{"compound": "SiTe2", "space_group": "I-42d", "method": "DFT (PBEsol)", "bulk modulus B [GPa]": 17}
{"compound": "monoclinic molybdenum diarsenide", "space_group": "#12", "system": "relaxed from C2/m", "method": "DFT (PBEsol)", "bulk modulus B [GPa]": 156}
{"compound": "tetragonal MgNb2Ir3", "space_group": "#123", "method": "HSE06 hybrid DFT", "bulk modulus B [GPa]": 214}
{"compound": "triclinic MgBiSbF12", "space_group": "#1", "method": "rVV10", "bulk modulus B [GPa]": 24}